Relaxed structures from a DFT study of an O vacancy near the interface of Al2O3 on In-terminated InP(001)

They can include metastable forms and reference structures, such as a clean host or a free molecule. Learned potentials proposed many of the starting structures, and made any amorphous part.

A reaction's end (Al58H4In56O97P48), relaxed in r2SCAN:
263
Lattice="11.8136 0 0 0 11.8136 0 0.3338 0.4991 31.6408" pbc="T T T"
In 6.459 5.722 -0.002
In 0.515 0.139 0.071
In 8.987 3.055 0.142
O 7.895 10.85 0.106
In 2.762 3.318 0.218
In 11.502 6.305 0.164
In 6.067 0.041 0.422
In 8.932 9.237 0.913
In 2.942 9.087 1.001
P 4.518 4.768 1.54
P 7.409 1.786 1.696
P 10.284 4.654 1.691
P 1.546 1.726 1.818
P 1.353 7.415 1.843
P 7.315 7.497 1.761
P 10.649 10.794 1.86
P 4.55 10.649 2.037
In 5.893 3.289 3.138
In 8.964 0.32 3.201
In 11.82 3.209 3.183
In 3.062 6.079 3.218
In 8.845 6.102 3.25
In 0.048 9.122 3.316
In 2.973 0.342 3.386
In 5.977 9 3.366
P 4.537 1.795 4.742
P 10.364 1.791 4.747
P 1.54 4.632 4.687
P 7.375 4.654 4.737
P 10.357 7.594 4.712
P 7.5 10.585 4.682
P 4.418 7.596 4.78
P 1.549 10.575 4.795
In 5.997 0.241 6.171
In 11.838 0.268 6.196
In 2.998 3.2 6.222
In 8.877 3.219 6.23
In 0.069 6.138 6.167
In 5.94 6.14 6.232
In 8.923 9.101 6.202
In 3.002 9.112 6.274
P 1.518 1.722 7.69
P 7.43 1.714 7.7
P 4.461 4.673 7.705
P 10.388 4.692 7.675
P 1.506 7.618 7.694
P 7.424 7.644 7.681
P 4.508 10.604 7.687
P 10.381 10.588 7.679
In 3.002 0.247 9.165
In 8.912 0.241 9.172
In 5.947 3.199 9.167
In 11.848 3.205 9.164
In 2.989 6.15 9.17
In 8.917 6.174 9.153
In 5.956 9.114 9.176
In 11.846 9.11 9.159
P 4.467 1.734 10.644
P 1.494 4.704 10.645
P 7.433 4.696 10.622
P 4.483 7.61 10.639
P 1.5 10.59 10.634
P 10.385 1.719 10.65
P 10.389 7.634 10.652
P 7.435 10.584 10.654
In 5.978 0.284 12.115
In 2.971 3.218 12.094
In 8.909 3.226 12.1
In 5.973 6.154 12.14
In 2.955 9.064 12.07
In 8.907 9.099 12.125
In 11.853 0.247 12.155
In 11.853 6.171 12.163
P 4.448 10.559 13.467
P 1.488 1.794 13.594
P 7.435 1.792 13.594
P 4.465 4.665 13.581
P 10.381 4.668 13.619
P 7.486 7.598 13.634
P 10.348 10.575 13.623
P 1.513 7.653 13.655
In 3.008 0.24 14.917
In 5.971 9.177 14.946
In 8.923 0.327 15.073
In 5.881 3.183 15.107
In 2.986 6.098 15.074
In 11.783 9.087 15.146
In 11.825 3.23 15.164
In 8.931 6.081 15.164
P 4.601 7.595 16.426
P 1.379 10.816 16.434
P 7.274 10.775 16.441
P 4.562 1.489 16.485
P 7.402 4.586 16.635
P 1.557 4.673 16.629
P 10.402 1.698 16.664
P 10.48 7.466 16.712
In 2.96 9.144 17.402
In 8.814 9.134 17.513
In 2.826 2.747 17.796
In 6.304 6.448 17.956
In 0.459 0.749 18.242
In 8.814 3.011 18.166
O 1.478 7.965 18.329
In 6.055 0.335 18.419
In 0.426 6.198 18.415
O 7.32 8.098 18.596
O 7.763 1.406 19.143
O 4.361 3.264 19.142
H 9.565 4.075 19.309
O 2.756 10.075 19.309
O 8.629 10.245 19.332
O 3.323 5.964 19.648
Al 1.331 9.002 19.724
O 4.356 0.645 19.759
O 5.664 10.226 19.82
O 0.63 4.596 19.875
O 6.018 5.792 19.95
Al 7.162 9.28 19.917
Al 4.537 4.787 19.958
O 11.457 9.387 20.025
O 11.489 11.852 20.073
H 2.318 0.621 20.155
Al 1.049 2.951 20.25
Al 10.099 10.673 20.298
Al 4.017 10.796 20.336
H 1.765 12.064 20.483
O 11.658 6.943 20.589
Al 4.372 2.209 20.736
Al 7.919 1.408 20.953
O 11.363 2.474 21.006
O 6.215 2.18 21.122
Al 3.036 6.775 21.126
O 2.213 8.291 21.098
O 2.528 2.893 21.184
O 9.483 0.449 21.35
Al 0.372 5.504 21.371
O 7.132 8.2 21.373
Al 6.148 6.692 21.516
Al 10.943 8.349 21.489
O 4.673 3.992 21.564
O 9.53 9.539 21.574
O 8.484 3.054 21.707
Al 11.309 0.808 21.838
O 3.192 10.597 22.006
Al 10.202 3.261 22.145
Al 6.66 3.662 22.128
O 2.044 5.614 22.103
O 4.486 6.883 22.126
O 7.247 11.947 22.137
O 4.217 1.158 22.338
O 10.871 4.886 22.398
O 6.858 5.423 22.545
O 1.191 0.866 22.583
Al 3.014 4.052 22.569
O 9.841 7.391 22.633
Al 2.131 9.221 22.621
Al 8.438 8.555 22.665
O 0.311 9.042 22.691
Al 5.894 1.053 22.818
Al 8.894 11.51 23.011
Al 2.815 12.081 23.016
O 10.79 11.447 23.225
O 10.924 2.265 23.428
O 6.429 2.663 23.575
Al 10.19 6.023 23.655
O 1.568 3.695 23.752
O 2.844 8.076 23.791
O 8.497 9.968 23.845
O 4.098 4.72 23.861
Al 1.007 2.009 23.974
Al 3.779 6.538 23.971
O 7.575 7.691 24.012
Al 11.737 10.213 23.983
O 8.751 1.108 24.157
Al 7.153 6.011 24.244
O 1.764 10.327 24.232
O 8.87 5.179 24.434
O 6.078 0.419 24.586
O 2.748 1.201 24.552
O 11.674 6.34 24.594
Al 7.25 1.73 24.809
O 5.282 6.834 24.841
Al 1.134 5.079 24.862
Al 10.226 1.62 25.098
Al 8.137 8.942 25.279
Al 2.369 8.961 25.251
O 12.014 1.414 25.418
Al 4.984 4.507 25.376
O 6.721 4.743 25.41
O 2.569 5.929 25.38
O 10.959 9.552 25.414
O 6.325 9.554 25.571
O 9.411 7.573 25.745
Al 8.454 4.122 25.892
Al 11.33 7.751 25.871
O 10.153 3.308 25.967
Al 5.377 8.152 26.041
Al 3.654 1.362 26.07
O 4.574 2.927 26.127
Al 6.04 11.224 26.056
O 7.761 2.493 26.253
O 1.001 4.254 26.444
O 1.211 8.303 26.38
O 3.7 8.729 26.362
O 9.686 0.454 26.486
O 4.526 11.779 26.748
O 8.553 9.711 26.888
Al 10.23 10.508 26.884
Al 0.717 0.961 27.002
O 4.468 5.297 26.995
Al 2.586 5.065 27.138
Al 11.367 3.576 27.236
O 11.066 6.521 27.196
Al 9.3 6.634 27.234
O 6.533 7.44 27.234
O 12.034 11.157 27.236
O 2.357 1.42 27.314
O 8.614 5.039 27.433
O 6.9 12.073 27.4
Al 8.386 1.279 27.593
Al 2.569 8.065 27.748
Al 4.789 3.621 27.89
O 11.503 1.982 28.044
O 1.897 6.404 28.104
Al 7.629 8.851 28.247
Al 5.529 6.309 28.255
O 3.047 3.774 28.368
O 10.782 9.418 28.418
O 4.127 7.519 28.539
Al 5.358 12.135 28.533
O 4.864 2.048 28.618
O 6.133 4.61 28.637
Al 12.058 6.12 28.56
O 6.053 9.676 28.605
O 8.817 7.468 28.653
O 8.544 2.669 28.762
O 11.645 4.417 28.816
Al 0.386 10.352 28.773
Al 3.045 1.904 28.943
Al 7.863 4.249 28.906
O 1.977 9.505 28.853
O 9.195 12.115 29.032
O 3.662 11.929 29.341
Al 10.641 1.214 29.422
Al 5.148 8.541 29.561
Al 9.986 8.395 29.676
O 11.445 7.103 29.805
O 8.444 9.534 29.758
O 6.109 7.086 29.914
O 11.78 11.702 29.897
Al 2.999 10.485 29.972
Al 8.03 11.203 29.995
O 6.428 12.01 30.014
O 1.723 2.146 30.146
Al 0.554 3.489 30.174
O 8.115 4.839 30.607
O 10.899 2.478 30.727
O 4.154 9.357 30.711
H 4.28 3.003 30.862
O 1.273 4.742 31.185
O 10.369 8.456 31.425
O 2.097 10.825 31.434

A reaction's end (Al58H4In56O97P48), relaxed in r2SCAN:
263
Lattice="11.8136 0 0 0 11.8136 0 0.3338 0.4991 31.6408" pbc="T T T"
In 6.45 5.74 -0.001
In 0.513 0.139 0.084
In 8.979 3.065 0.135
O 7.889 10.857 0.116
In 2.765 3.32 0.22
In 11.493 6.316 0.165
In 6.062 0.053 0.43
In 8.929 9.247 0.925
In 2.946 9.09 1.008
P 4.524 4.771 1.537
P 7.417 1.791 1.693
P 10.289 4.654 1.685
P 1.557 1.727 1.822
P 1.359 7.413 1.837
P 7.318 7.5 1.766
P 10.655 10.795 1.863
P 4.557 10.648 2.041
In 5.908 3.296 3.131
In 8.976 0.329 3.198
In 11.833 3.216 3.177
In 3.075 6.083 3.211
In 8.858 6.105 3.244
In 0.062 9.121 3.309
In 2.988 0.346 3.387
In 5.989 9.004 3.37
P 4.566 1.794 4.73
P 10.386 1.791 4.741
P 1.563 4.631 4.678
P 7.397 4.652 4.729
P 10.378 7.592 4.701
P 7.523 10.585 4.674
P 4.435 7.592 4.776
P 1.57 10.568 4.784
In 6.028 0.245 6.162
In 11.865 0.263 6.182
In 3.034 3.203 6.203
In 8.905 3.222 6.221
In 0.098 6.142 6.153
In 5.967 6.14 6.221
In 8.953 9.104 6.189
In 3.026 9.112 6.267
P 1.565 1.711 7.658
P 7.468 1.71 7.691
P 4.5 4.665 7.693
P 10.429 4.689 7.657
P 1.536 7.614 7.685
P 7.461 7.639 7.66
P 4.541 10.604 7.669
P 10.418 10.581 7.668
In 3.045 0.248 9.149
In 11.906 3.195 9.123
In 3.029 6.145 9.15
In 8.963 6.177 9.129
In 5.997 9.114 9.147
In 8.959 0.24 9.16
In 5.99 3.195 9.158
In 11.881 9.106 9.154
P 4.514 1.725 10.635
P 10.468 1.708 10.615
P 1.548 4.677 10.615
P 7.498 4.686 10.596
P 4.53 7.606 10.604
P 10.428 7.622 10.643
P 1.547 10.591 10.615
P 7.477 10.576 10.623
In 3.008 9.064 12.035
In 6.031 0.27 12.095
In 3.023 3.209 12.085
In 9.014 3.23 12.051
In 11.903 6.133 12.124
In 6.037 6.159 12.09
In 8.94 9.098 12.106
In 11.914 0.24 12.151
P 4.503 10.542 13.446
P 7.569 1.761 13.513
P 4.553 4.658 13.538
P 1.557 1.783 13.61
P 10.437 4.665 13.623
P 1.557 7.632 13.581
P 7.519 7.591 13.608
P 10.395 10.566 13.591
In 6.034 9.18 14.939
In 3.084 12.033 14.928
In 6.084 3.211 14.985
In 3.091 6.153 14.98
In 8.969 0.287 15.073
In 11.752 8.973 15.08
In 11.849 3.184 15.166
In 9.026 6.153 15.161
P 4.895 1.407 16.316
P 1.401 10.688 16.302
P 4.631 7.611 16.435
P 1.71 4.645 16.513
P 7.338 10.736 16.461
P 7.501 4.59 16.608
P 10.438 1.672 16.689
P 10.573 7.43 16.741
H 1.865 1.521 17.242
In 3.183 2.789 17.407
In 2.967 9.143 17.426
In 8.865 9.063 17.514
In 6.343 6.411 17.913
In 0.427 0.469 18.147
In 8.843 2.987 18.185
O 1.5 7.947 18.348
In 6.062 0.302 18.442
In 1.169 5.957 18.585
O 7.304 8.078 18.578
O 7.751 1.395 19.149
O 4.223 3.301 19.144
H 1.286 1.907 19.222
O 2.601 10.174 19.287
O 8.571 10.226 19.328
H 9.526 4.024 19.379
O 4.256 0.675 19.723
O 3.136 5.959 19.707
Al 1.254 8.98 19.74
O 5.582 10.232 19.78
O 5.873 5.859 19.91
Al 7.099 9.272 19.88
O 0.631 4.531 20.024
Al 4.438 4.808 19.973
O 11.366 9.337 19.976
O 11.477 11.796 20.057
Al 10.041 10.64 20.284
Al 3.915 10.84 20.301
Al 1.01 2.878 20.45
Al 4.306 2.211 20.736
O 11.822 6.994 20.729
Al 7.891 1.415 20.956
O 6.171 2.188 21.098
O 11.266 2.45 21.107
O 2.259 8.372 21.093
Al 2.966 6.815 21.226
O 9.451 0.423 21.327
O 2.53 2.89 21.312
O 7.086 8.214 21.356
Al 0.348 5.504 21.474
Al 6.107 6.703 21.504
Al 10.929 8.345 21.508
O 4.655 4.023 21.559
O 9.51 9.54 21.588
O 8.435 3.045 21.741
Al 11.284 0.743 21.765
O 3.115 10.669 21.978
Al 6.612 3.663 22.12
O 4.457 6.878 22.133
O 7.222 11.959 22.138
Al 10.14 3.259 22.234
O 2.037 5.63 22.206
O 4.205 1.163 22.333
O 10.813 4.894 22.436
O 6.832 5.434 22.524
O 1.143 0.909 22.551
Al 3 4.053 22.638
O 9.807 7.395 22.633
Al 2.106 9.28 22.628
Al 8.404 8.563 22.656
O 0.29 9.101 22.674
Al 5.869 1.054 22.822
Al 8.872 11.517 23.011
Al 2.773 12.146 22.993
O 10.768 11.479 23.218
O 10.878 2.364 23.562
O 6.39 2.668 23.573
Al 10.146 6.044 23.682
O 1.531 3.708 23.79
O 2.817 8.098 23.783
O 8.47 9.976 23.844
O 4.093 4.723 23.892
Al 0.918 2.033 23.981
Al 3.738 6.543 24.005
O 7.548 7.696 24.006
Al 11.71 10.244 23.99
O 8.729 1.107 24.168
Al 7.114 6.016 24.237
O 1.733 10.344 24.247
O 8.834 5.181 24.449
O 2.711 1.225 24.543
O 6.055 0.425 24.588
O 11.644 6.359 24.604
Al 7.225 1.739 24.805
O 5.255 6.855 24.842
Al 1.095 5.094 24.885
Al 10.19 1.64 25.143
Al 8.111 8.95 25.276
Al 2.34 8.974 25.254
O 11.985 1.385 25.438
Al 4.967 4.491 25.4
O 6.692 4.752 25.414
O 2.537 5.943 25.39
O 10.931 9.568 25.415
O 6.303 9.563 25.573
O 9.388 7.578 25.741
Al 8.422 4.132 25.913
Al 11.303 7.766 25.88
O 10.115 3.318 26.035
Al 5.353 8.165 26.046
Al 3.622 1.36 26.064
O 4.552 2.919 26.144
Al 6.019 11.233 26.059
O 7.73 2.498 26.253
O 1.184 8.313 26.386
O 3.672 8.736 26.364
O 9.653 0.463 26.511
O 0.973 4.268 26.467
O 4.501 11.782 26.746
O 8.529 9.714 26.888
Al 10.204 10.517 26.893
Al 0.699 0.955 27.018
O 4.441 5.295 27.001
Al 2.562 5.067 27.154
O 11.036 6.532 27.204
Al 9.271 6.645 27.236
O 6.508 7.447 27.236
O 2.338 1.418 27.319
Al 11.35 3.578 27.27
O 12.008 11.155 27.254
O 8.568 5.059 27.446
O 6.876 12.078 27.409
Al 8.354 1.292 27.61
Al 2.545 8.07 27.751
Al 4.762 3.618 27.909
O 11.496 1.98 28.067
O 1.873 6.41 28.111
Al 7.604 8.861 28.249
Al 5.504 6.315 28.257
O 3.021 3.773 28.379
O 10.754 9.419 28.422
O 4.105 7.523 28.539
Al 5.338 12.13 28.541
O 4.843 2.045 28.635
Al 12.032 6.126 28.565
O 6.023 9.686 28.598
O 6.097 4.618 28.654
O 8.791 7.478 28.657
O 8.49 2.682 28.773
O 11.625 4.424 28.841
Al 0.362 10.344 28.784
Al 3.026 1.894 28.949
Al 7.829 4.265 28.919
O 1.953 9.501 28.863
O 9.178 12.133 29.052
O 3.64 11.921 29.341
Al 10.64 1.203 29.441
Al 5.128 8.547 29.558
Al 9.959 8.399 29.681
O 11.425 7.111 29.81
O 8.418 9.543 29.76
O 6.092 7.097 29.914
O 11.768 11.69 29.915
Al 2.978 10.481 29.979
Al 8.017 11.212 30.008
O 6.41 12.008 30.024
O 1.71 2.138 30.156
Al 0.548 3.489 30.188
O 8.101 4.856 30.613
O 10.891 2.477 30.736
O 4.137 9.357 30.713
H 4.278 2.998 30.866
O 1.274 4.739 31.194
O 10.352 8.464 31.427
O 2.091 10.825 31.448

A reaction's end (Al58H4In56O97P48), relaxed in HSE06:
263
Lattice="11.8136 0 0 0 11.8136 0 0.3338 0.4991 31.6408" pbc="T T T"
In 6.423 5.702 0.017
In 0.5 0.13 0.077
O 7.864 10.818 0.103
In 8.972 3.064 0.162
In 2.733 3.314 0.241
In 11.497 6.292 0.172
In 6.065 0.02 0.437
In 8.904 9.207 0.89
In 2.915 9.084 0.975
P 4.511 4.725 1.566
P 7.412 1.757 1.706
P 10.285 4.638 1.703
P 1.532 1.698 1.821
P 1.356 7.401 1.842
P 7.308 7.462 1.772
P 10.627 10.749 1.855
P 4.538 10.613 2.034
In 8.955 0.275 3.205
In 5.887 3.24 3.153
In 11.803 3.17 3.192
In 3.049 6.05 3.221
In 8.834 6.066 3.26
In 11.841 9.084 3.315
In 2.961 0.3 3.384
In 5.958 8.96 3.365
P 4.525 1.743 4.743
P 10.357 1.737 4.749
P 1.533 4.588 4.682
P 7.371 4.606 4.739
P 10.351 7.549 4.715
P 7.488 10.535 4.679
P 4.412 7.548 4.782
P 1.537 10.526 4.788
In 5.982 0.181 6.169
In 11.825 0.206 6.196
In 2.983 3.145 6.217
In 8.864 3.158 6.228
In 5.927 6.082 6.231
In 11.869 6.079 6.164
In 8.907 9.047 6.2
In 2.982 9.053 6.267
P 7.421 1.646 7.694
P 1.508 1.656 7.68
P 4.454 4.606 7.699
P 10.383 4.621 7.667
P 1.498 7.546 7.688
P 7.418 7.576 7.674
P 4.495 10.536 7.675
P 10.374 10.518 7.678
In 8.908 6.096 9.139
In 2.985 0.169 9.15
In 8.899 0.166 9.166
In 5.932 3.122 9.161
In 11.834 3.125 9.156
In 2.977 6.072 9.165
In 5.94 9.04 9.161
In 11.828 9.022 9.155
P 10.383 1.63 10.642
P 4.448 1.651 10.626
P 1.487 4.611 10.633
P 7.433 4.612 10.604
P 4.477 7.529 10.626
P 10.374 7.541 10.65
P 1.504 10.486 10.616
P 7.42 10.5 10.637
In 2.948 3.115 12.089
In 8.899 3.135 12.085
In 5.976 6.071 12.113
In 2.953 8.971 12.072
In 8.874 9 12.11
In 11.848 11.94 12.126
In 5.948 12.002 12.091
In 11.842 6.064 12.15
P 7.404 1.695 13.547
P 4.471 4.573 13.54
P 4.456 10.451 13.471
P 1.496 1.644 13.572
P 10.386 4.554 13.612
P 1.509 7.538 13.646
P 7.447 7.517 13.639
P 10.319 10.473 13.583
In 3.005 11.916 14.932
In 8.904 0.256 15.03
In 3.039 6.016 15.046
In 5.941 9.082 15.003
In 11.725 2.965 15.13
In 5.891 3.108 15.066
In 8.91 5.977 15.116
In 11.744 8.976 15.088
P 4.624 1.365 16.445
P 1.357 10.657 16.409
P 7.312 10.661 16.447
P 1.676 4.358 16.468
P 4.532 7.538 16.515
P 10.426 1.412 16.65
P 7.375 4.534 16.605
P 10.471 7.349 16.676
In 2.852 9.045 17.568
In 8.868 9.068 17.581
In 2.946 2.534 17.86
In 8.813 2.835 17.976
In 0.56 5.916 18.039
In 6.328 6.415 17.952
H 11.845 2.788 18.301
O 1.382 7.775 18.418
In 6.076 12.088 18.4
O 7.315 8.075 18.622
H 11.327 3.185 18.686
In 1.228 11.959 18.697
O 7.735 1.363 19.13
O 4.408 3.294 19.148
H 9.549 3.905 19.149
O 2.701 10.363 19.231
O 8.617 10.221 19.38
O 3.391 6.016 19.666
O 4.36 0.707 19.778
O 5.634 10.24 19.805
O 0.655 4.745 19.885
Al 0.878 8.412 19.934
Al 7.134 9.289 19.91
Al 4.571 4.811 19.969
O 6.063 5.799 19.961
O 11.195 9.307 20.002
Al 1.064 3.056 20.236
O 11.661 11.744 20.25
Al 10.074 10.744 20.331
Al 4.01 10.868 20.326
Al 4.417 2.258 20.748
Al 7.957 1.451 20.928
O 11.788 7.153 20.872
O 11.414 2.525 21.004
O 2.294 8.381 21.027
O 6.262 2.231 21.127
Al 3.11 6.84 21.134
O 2.54 2.971 21.168
O 9.547 0.522 21.294
Al 0.431 5.594 21.417
O 7.13 8.251 21.396
Al 6.185 6.711 21.515
O 4.698 4.027 21.575
O 8.53 3.105 21.684
Al 10.817 8.497 21.657
O 9.471 9.746 21.741
Al 11.385 0.846 21.843
O 3.206 10.69 21.988
Al 10.244 3.309 22.13
Al 6.731 3.697 22.129
O 2.106 5.685 22.113
O 4.541 6.942 22.139
O 7.303 11.99 22.115
O 4.269 1.228 22.351
O 10.872 4.97 22.366
O 1.251 0.95 22.576
Al 3.049 4.107 22.569
O 6.899 5.462 22.556
Al 2.152 9.312 22.572
O 9.757 7.482 22.678
Al 8.345 8.653 22.743
O 0.324 9.185 22.666
Al 5.955 1.104 22.804
Al 8.946 11.505 22.982
Al 2.861 12.169 23.015
O 10.83 11.539 23.258
O 10.967 2.346 23.43
O 6.498 2.7 23.569
O 1.584 3.769 23.741
Al 10.185 6.083 23.652
O 2.844 8.129 23.738
O 4.116 4.776 23.863
O 8.453 10.038 23.931
Al 1.032 2.08 23.973
Al 3.783 6.588 23.966
Al 11.79 10.317 24.015
O 8.802 1.136 24.125
O 7.533 7.748 24.071
O 1.803 10.383 24.23
Al 7.169 6.049 24.261
O 8.883 5.238 24.447
O 6.123 0.456 24.574
O 2.774 1.276 24.555
O 11.677 6.403 24.571
Al 7.311 1.749 24.787
Al 1.143 5.142 24.857
O 5.267 6.859 24.875
Al 10.252 1.66 25.082
Al 2.383 8.991 25.218
Al 8.127 8.991 25.341
O 12.039 1.461 25.412
Al 4.993 4.595 25.387
O 6.736 4.787 25.42
O 2.576 5.99 25.37
O 10.981 9.61 25.408
O 6.322 9.603 25.632
O 9.423 7.629 25.76
Al 8.471 4.157 25.899
Al 11.337 7.811 25.874
O 10.172 3.352 25.959
Al 3.665 1.439 26.079
O 4.572 3.006 26.131
Al 5.383 8.185 26.07
Al 6.05 11.287 26.058
O 7.793 2.521 26.232
O 3.704 8.777 26.336
O 1.008 4.317 26.433
O 1.225 8.349 26.353
O 9.701 0.497 26.483
O 4.545 11.86 26.746
O 8.577 9.753 26.926
Al 10.247 10.556 26.891
Al 0.723 1.013 27.003
O 4.468 5.359 27.01
Al 2.593 5.119 27.136
Al 11.381 3.623 27.23
O 11.083 6.571 27.19
Al 9.318 6.672 27.237
O 6.558 7.476 27.249
O 12.036 11.213 27.241
O 2.363 1.47 27.316
O 8.634 5.076 27.438
O 6.908 12.122 27.41
Al 8.402 1.318 27.587
Al 2.583 8.124 27.725
Al 4.783 3.68 27.887
O 11.507 2.03 28.04
O 1.914 6.465 28.093
Al 5.542 6.35 28.262
Al 7.67 8.878 28.279
O 3.044 3.828 28.36
O 10.819 9.444 28.417
O 4.152 7.59 28.506
Al 5.371 12.219 28.539
O 4.858 2.114 28.623
O 6.144 4.65 28.622
Al 12.079 6.164 28.551
O 8.554 2.707 28.742
O 8.846 7.491 28.668
O 6.121 9.694 28.678
O 11.668 4.461 28.807
O 1.997 9.565 28.828
Al 0.402 10.402 28.77
Al 3.043 1.96 28.947
Al 7.868 4.278 28.907
O 9.193 12.154 29.036
O 3.682 11.979 29.339
Al 10.639 1.257 29.415
Al 5.165 8.566 29.573
Al 10.027 8.416 29.679
O 11.487 7.132 29.813
O 8.507 9.566 29.769
O 6.074 7.084 29.944
O 11.775 11.744 29.895
Al 3.02 10.529 29.956
Al 8.023 11.223 29.984
O 6.436 12.069 30.02
O 1.71 2.174 30.136
Al 0.545 3.514 30.172
O 8.089 4.831 30.626
O 10.878 2.521 30.716
O 4.148 9.383 30.701
H 4.233 3.042 30.839
O 1.262 4.748 31.204
O 10.365 8.428 31.436
O 2.1 10.844 31.41
